NbNiPt [Imm2] by r2SCAN meta-GGA → formation energy -0.51 eV/atom
EuRu2Ge2 [Fddd, orthorhombic] by r2SCAN meta-GGA → formation energy -0.57 eV/atom
BaAuAs [P63/mmc] by r2SCAN meta-GGA → formation energy -1.09 eV/atom
Li2GeVO5 [P4/nmm] by r2SCAN+U → formation energy -2.31 eV/atom
U7As2N10 [P-3m1, trigonal] by r2SCAN meta-GGA → formation energy -1.57 eV/atom
ordered Hf0.5Ti0.5V2 [F-43m, cubic] by DFT (PBE) → formation energy 0.07 eV/atom
antifluorite K2Se by DFT (PBE) → formation energy -1.11 eV/atom [measured: formation enthalpy -372.6 kJ/mol]
Cs3SbSe4 [I-43m, cubic] by r2SCAN+rVV10 → formation energy -1.04 eV/atom
VCrB4 [P6/mmm] by r2SCAN meta-GGA → formation energy -0.56 eV/atom
TaReCoGe [F-43m] by r2SCAN meta-GGA → formation energy -0.06 eV/atom
LiMo3Te3 [P63/m] by r2SCAN meta-GGA → formation energy -0.43 eV/atom
CaAgSb [Pnma, orthorhombic] by r2SCAN meta-GGA → formation energy -0.80 eV/atom
WMn2B2 [P4/m, tetragonal] by r2SCAN meta-GGA → formation energy -0.36 eV/atom
SmZnGa [P63/mmc] by r2SCAN meta-GGA → formation energy -0.65 eV/atom
NaLaHf2S6 [C2/m, monoclinic] by r2SCAN meta-GGA → formation energy -1.90 eV/atom
Sr2CmTaO6 [P21, monoclinic] by r2SCAN meta-GGA → formation energy -3.31 eV/atom
YCl2F [P63/mmc] by rev-vdW-DF2 → formation energy -3.08 eV/atom
Ta4Os2Ge3 [Amm2, orthorhombic] by r2SCAN meta-GGA → formation energy -0.24 eV/atom
NaLiEu2As2 [Ibam, orthorhombic] by r2SCAN meta-GGA → formation energy -1.08 eV/atom
S2O2Cl5 [R3] by r2SCAN+D4 → formation energy -0.49 eV/atom
LiCu2AuF8 [P-1, triclinic] by r2SCAN meta-GGA → formation energy -1.85 eV/atom
NaAlSn2S6 [I-42d, tetragonal] by r2SCAN meta-GGA → formation energy -0.81 eV/atom
LaFeH3 [Pm-3m, cubic] by r2SCAN meta-GGA → formation energy -0.37 eV/atom
CaAl2Te4 [I-4, tetragonal] by HSEsol → formation energy -0.87 eV/atom